Simulation summary

monoclinic Ba2Zn2ClF7 in #11 by r²SCAN -> ΔE(VB1–VB2) 0.00 eV
CuAu2Br6 in P21/c by r2SCAN+rVV10 -> atomic volume 26.9 A^3/atom
monoclinic Ag2Te3S in #9 by r2SCAN+rVV10 -> bulk modulus 15.5 GPa
Cs3La3PuTe8 in R-3m by r2SCAN+rVV10 -> average net Bader charge per Cs atom 0.78 e, average net Bader charge per La atom 1.76 e, average net Bader charge per Pu atom 1.66 e, average net Bader charge per Te atom -1.16 e
triclinic SrFeF6 in #2 by HSE -> computed E_g^dir 2.09 eV
monoclinic BaIn2Sn3 in #12 by r²SCAN -> width of the hyperbolic region 0.00 eV, interband ε_2 averaged over 800–2500 nm 62
tetragonal Hf4VIr3 in #139 by r²SCAN -> color coordinate L* 78, CIELAB a* -1, yellowness (b*) 0.00, metric chroma C*_ab 1
triclinic Rb3CrS3 in #2 by r2SCAN+rVV10 -> atomic volume 29.8 A^3/atom
Th4SiPTe2 in P2/m by r2SCAN+rVV10 -> N(E_F) including spin-orbit coupling 0.64 per eV per atom
monoclinic Zn2IrBr8 in #12 by r2SCAN+rVV10 -> effective mass of electrons in the layer plane 4.8 m_0, electron effective mass m_n* (density of states) 6.7 m_0, effective DOS N_c (T = 300 K) 4.4e+20 cm⁻³, energy separation to the next conduction band of the same spin 2.03 eV, hole effective mass m_h* 3.3 m_0, in-plane hole effective mass m*_h,∥ 2.6 m_0
tetragonal Ru4Ga3Sn in #123 by r²SCAN -> atomic volume 14.2 A^3/atom
Sr5Ag2N in Fmmm by r2SCAN+rVV10 -> interband part of Im ε(ω) at a photon energy of 0.5 eV 31, interband part of Im ε(ω) at a photon energy of 0.75 eV 24, interband part of Im ε(ω) at a photon energy of 1 eV 19, interband part of Im ε(ω) at a photon energy of 1.25 eV 13, interband part of Im ε(ω) at a photon energy of 1.5 eV 8.0, interband part of Im ε(ω) at a photon energy of 2 eV 4.6
monoclinic InCrF6 in #12 by r2SCAN+U+rVV10 -> dE_g/dP 22.1 meV/GPa, computed V(dE_g/dV) -0.90 eV, computed dE_g^dir/d ln V -0.92 eV, normalized volume derivative of the magnetic moment, (V/M)(dM/dV) 0.02, bulk modulus 40.8 GPa
orthorhombic Zr4Ti in #72 by r²SCAN -> interband part of Im ε(ω) at a photon energy of 0.5 eV 91, interband part of Im ε(ω) at a photon energy of 0.75 eV 62, interband part of Im ε(ω) at a photon energy of 1 eV 54, interband part of Im ε(ω) at a photon energy of 1.25 eV 38, interband part of Im ε(ω) at a photon energy of 1.5 eV 32, interband part of Im ε(ω) at a photon energy of 2 eV 24
tetragonal In7Bi in #139 by r²SCAN -> avg. Bader vol. (In) 26.7 Å3, avg. Bader vol. (Bi) 32.2 Å3
trigonal Pt2Au in #164 by r²SCAN -> average net Bader charge per Pt atom -0.02 e, average net Bader charge per Au atom 0.05 e
C9H16O in P31 by r2SCAN+rVV10 -> average electron effective mass 4.00 m_0
monoclinic RbKRuO4 in #11 by HSE -> computed E_g^dir 2.69 eV
rhombohedral Rb5AuSb2 in #166 by r2SCAN+rVV10 -> average net Bader charge per Rb atom 0.71 e, average net Bader charge per Au atom -0.88 e, average net Bader charge per Sb atom -1.33 e
monoclinic Ba4PdRe2O12 in #12 by r²SCAN -> average net Bader charge per Ba atom 1.63 e, average net Bader charge per Pd atom 0.97 e, average net Bader charge per Re atom 3.04 e, average net Bader charge per O atom -1.13 e
Y5MgPd6 in Immm by r²SCAN -> minimum Y–Pd interatomic distance 2.93 Å, minimum Mg–Pd interatomic distance 2.99 Å
triclinic LaAu5S4 in #2 by r2SCAN with spin–orbit coupling -> E_g (r2SCAN+SOC) 1.05 eV
monoclinic NbNiSe3 in #11 by r2SCAN+rVV10 -> volume-normalized absorption cross section of a small nanosphere in water (400–700 nm) 16 μm²/μm³, volume-normalized absorption cross section of a small nanosphere in water (700–1350 nm) 6.9 μm²/μm³
rhombohedral Cs2MgNiBr6 in #166 by r2SCAN+U+rVV10 -> principal component of the electric field gradient at the magnesium site -0.032 ×10²¹ V/m², magnesium electric field gradient (EFG) asymmetry parameter 0.20, magnitude of e²qQ/h at the Mg site 0.152 MHz, highest nuclear quadrupole resonance frequency of magnesium 0.045 MHz
orthorhombic Sr3Rh2Ga2 in #57 by r²SCAN -> 4d-projected electron count per Rh site in the occupied bands 8.7, band center ε_4d − E_F of occupied Rh states -1.94 eV, 4s-projected electron count per Ga site in the occupied bands 1.5, band center ε_4s − E_F of occupied Ga states -6.28 eV, 4p-projected electron count per Ga site in the occupied bands 2.6, band center ε_4p − E_F of occupied Ga states -1.92 eV
monoclinic FeV2O4 in #15 by r2SCAN+U -> average electron effective mass 13.00 m_0
triclinic C28H28Cl2Sn2 in #2 by r2SCAN+rVV10 -> principal component of the electric field gradient at the tin site 42.6 ×10²¹ V/m², tin electric field gradient (EFG) asymmetry parameter 0.14, principal component of the electric field gradient at the chlorine site 15.8 ×10²¹ V/m², chlorine electric field gradient (EFG) asymmetry parameter 0.02, magnitude of e²qQ/h at the Cl site 31.2 MHz, highest nuclear quadrupole resonance frequency of chlorine 15.6 MHz
cubic La5Rh3Al2 in #199 by r²SCAN -> total magnetic moment per atom 0.13 Bohr magnetons per atom
rhombohedral AgZn2Al2 in #166 by r²SCAN -> shear modulus of elasticity 39.3 GPa, Young's modulus of elasticity 104 GPa, Poisson's ratio ν 0.32, theoretical density 6.24 g cm⁻³, bulk modulus 96.9 GPa, A^U 0.51
rhombohedral Cs3La3UTe8 in #166 by r2SCAN+rVV10 -> average net Bader charge per Cs atom 0.78 e, average net Bader charge per La atom 1.76 e, average net Bader charge per U atom 1.82 e, average net Bader charge per Te atom -1.18 e
Sr2AlGe3 in Pnma by r²SCAN -> shear modulus of elasticity 32.0 GPa, Young's modulus of elasticity 78.7 GPa, Poisson's ratio ν 0.23, theoretical density 4.53 g cm⁻³, bulk modulus 48.4 GPa, A^U 0.26
triclinic titanium tribromide in #2 by r2SCAN+U+rVV10 -> energy above the convex hull 0.0 meV atom⁻¹, theoretical density 4.17 g cm⁻³; vs experiment: TiBr3 (phase not stated): density = 4.24 g/cm³ (293 K, pycnometry)